Computed values

We ran rev-vdW-DF2//r²SCAN+rVV10 on the reaction O-[C3H9Si]* + MoCp2H2 → O-MoH(C5H5)2* + [C3H9Si]H (MoCp2H2 = bis(cyclopentadienyl)dihydridomolybdenum) at a full inhibitor layer of (dimethylamino)trimethylsilane (bound by SiMe3(NMe2) + H* → SiC3H9* + C2H7N; 2.7 per nm²) on amorphous Al2O3 with 7.2 OH per nm² (1.11 nm² cell) (remark: not checked against measurements; one patch of a glass that a learned potential made; the slab has a lower form) and found that its reaction energy before product desorption, relative to the separated reactants is 1.13 eV and its net reaction energy with reactants and products at infinite separation is 1.43 eV.
When CNH2(ads) → CNH(ads) + H(ads) on the Mo(111) surface is calculated with rev-vdW-DF2 (remark: not checked against measurements), the reaction energy at infinite separation of the adsorbed species is -0.40 eV.
When the reaction CH3CH2CH2* → CH3CH2CH* + H* on Ru(0001) is calculated with rev-vdW-DF2 (remark: not checked against measurements), the reaction energy at infinite separation of the adsorbed species is -0.47 eV.
We ran rev-vdW-DF2 on the surface reaction Ta(NH3)Cl3* → TaCl3* + NH3* on the N termination of ε-phase TaN(10-11) (remark: this method puts whole depositions too far uphill) and found that its reaction energy at infinite separation of the adsorbed species is -0.46 eV.
When the reaction N-H* + MoO2Cl2 → N-MoO2Cl* + HCl at a full inhibitor layer of benzotriazole (bound by benzotriazole + NH2* → C6H4N3* + NH3; 3.4 per nm²) on amorphous Si3N4 with 4.3×10¹⁴ cm⁻² NH2 and 4.3×10¹⁴ cm⁻² NH (1.16 nm² cell) is calculated with ωB97M-V//r²SCAN+rVV10 (remark: not checked against measurements; its edge-sharing tetrahedra may be unusually reactive; one patch of a glass that a learned potential made; other bonds change too; the by-product is still bonded; the slab has a lower form), the relative energy of the intermediate still holding the byproduct (separated reactants = 0) is -0.25 eV.
We ran ωB97M-V//r²SCAN+rVV10 on the etch step (*O)2(*SiH)SiH + H(g) → (*O)2SiH2 + *SiH• (H• breaking the Si-Si dimer bond; O inserted in two of its back bonds) on Si(100)-(2×1), with one H on each dimer atom (1.18 nm² cell) (remark: not checked against measurements) and found that its ΔE from the separated reactants to the product is -1.46 eV.
When N2H4* → NH2NH* + H* on Rh(111) precovered with 7.9 NH/nm² (1.01 nm² cell) is calculated with rev-vdW-DF2 (remark: not checked against measurements; the layer rearranges into a higher form than its reference, and a lower one may exist), the reaction energy at infinite separation of the adsorbed species is 0.73 eV.
We ran RPBE//rev-vdW-DF2 on the reaction CF3* → CF2* + F* on W(110) (remark: not checked against measurements) and found that its reaction energy at infinite separation of the adsorbed species is -0.83 eV.
We ran RPBE//rev-vdW-DF2 on the dissociation of adsorbed OSiO into adsorbed SiO and O on the Ni/Si-terminated NiSi(111) surface (remark: not checked against measurements) and found that its reaction energy at infinite separation of the adsorbed species is -0.30 eV.
We ran rev-vdW-DF2//r²SCAN+rVV10 on the reaction Hf(MeCp)2Me(OMe) → Hf(MeCp)2(OMe)* + Me* (Hf(MeCp)2Me(OMe) = methoxo(methyl)bis(methylcyclopentadienyl)hafnium) at a full inhibitor layer of acetic acid (bound by AcOH → C2H3O2* + ½ H2; 6.7 per nm²) on bare copper(111) (1.48 nm² cell) (remark: not checked against measurements; a product has no bond to the surface, and might desorb; the inhibitors move aside, over an unknown barrier) and found that its reaction energy before product desorption, relative to the separated reactants is 1.09 eV.
We ran ωB97M-V//r²SCAN+rVV10 on the reaction O-H* + acetone → O-(acetone·H)* on methylated amorphous SiO2 with 2.8 × 10¹⁴ Si-CH3/cm² and 1.4 × 10¹⁴ OH/cm² (SiOCH model) (1.45 nm² cell) (remark: not checked against measurements; one patch of a glass that a learned potential made; the slab may have a lower form) and found that its reaction energy before product desorption, relative to the separated reactants is -0.50 eV.
When the reaction O-H* + Hf(MeCp)2Me2 → O-Hf(MeCp)2Me* + CH4 (Hf(MeCp)2Me2 = dimethylbis(methylcyclopentadienyl)hafnium) at a full inhibitor layer of butanethiol (bound by BuSH + OH* → C4H9S* + H2O; 3.3 per nm²) on amorphous HfO2 with 6.7 OH per nm² (1.19 nm² cell) is calculated with r²SCAN+rVV10 (remark: not checked against measurements; a surface atom is drawn up, over an unknown barrier; one patch of a glass that a learned potential made), the reaction energy before product desorption, relative to the separated reactants is -0.40 eV and the net reaction energy with reactants and products at infinite separation is -0.81 eV.
When the reaction Ti(N(CH3)2)2(NH3)* → Ti(N(CH3)2)2(NH2)* + H* on N/Ti-terminated TiN(100) is calculated with optB88-vdW//rev-vdW-DF2 (remark: this method puts whole depositions too far uphill), the reaction energy at infinite separation of the adsorbed species is -0.36 eV.
When the reaction Si-N + HF → Si-F + H-N of one molecule with one Si-N bond in Si40O40N18C10H14 model of amorphous SiOCN with 11 at.% hydrogen (at one 1.73 Å bond picked for a low transition state, with the attacked Si bonded to 3 O and 1 N, and the leaving N to 1 H and 2 Si at angles of 116° and 116° to the bond) is calculated with r²SCAN+rVV10 (remark: this method missed its lab check on reaction energies; the glass is a bond-switching model), the reaction energy relative to the gas-phase molecule and the pristine glass (negative = exothermic) is -0.61 eV.
We ran rev-vdW-DF2//r²SCAN+rVV10 on the reaction Cl* + H* → HCl(g) (recombinative desorption) at the two atoms of one dimer (Si-Cl and Si-H) on otherwise H-covered Si(001)-2×1, with one Ga atom in the nearest like top site that isn't bonded to the site (no H on Ga, 2.36 nm² cell) (remark: not checked against measurements) and found that its overall reaction energy, products separated is 2.77 eV, its ΔE_r to the adsorbed product state, prior to desorption is 2.53 eV and its E_des of the gaseous product is 0.24 eV.
When dissociation of adsorbed AlHI into AlI* and H* on Al-terminated θ-CuAl2(001) is calculated with rev-vdW-DF2 (remark: this method puts whole depositions too far uphill), the reaction energy at infinite separation of the adsorbed species is 0.21 eV.